The etch step (*Ge)2(*GeH)SiH + H(g) → (*Ge)2SiH2 + *GeH• (H• breaking the Si-Ge dimer bond, from the Si side; Ge in place of three of the site's Si neighbours) on H-terminated Si(100)-(2×1), one H per dimer atom (in-plane supercell area: 1.18 nm2) was studied in r²SCAN+rVV10, where its r(Si–H) for the newly formed bond, product equals 1.49 Å.